Calculations on the recoil ejection of OH from the surface of hydroxylated monoclinic ZrO2(-111), with 4.5 bridging OH per nm² (kick along the outward normal to the group OH as a whole, which has 2 O-Zr bonds to the surface and whose O lies 0.39 Å below the highest atom, 1.33 nm² cell at 0 K, one trajectory after a recoil of 6.595 eV) with r²SCAN molecular dynamics (remark: the fragment may still share charge with the slab where its flight was stopped) yield a kinetic energy of the OH along the normal (at 6.37 fs) of 5.72 eV, a kinetic energy of the OH along the normal (at 13.41 fs) of 4.35 eV, a kinetic energy of the OH along the normal (at 20.04 fs) of 3.39 eV, a kinetic energy of the OH along the normal (at 28.89 fs) of 2.57 eV, a kinetic energy of the OH along the normal (at 39.39 fs) of 2.02 eV and a kinetic energy of the OH along the normal (at 49.89 fs) of 1.70 eV.